Compound & Space group & Functional & Formation energy [eV/atom] \\
\hline
PdPt$_{2}$Rh & P4/mmm, tetragonal & PET-OMat-S (machine-learned potential) & -0.04 \\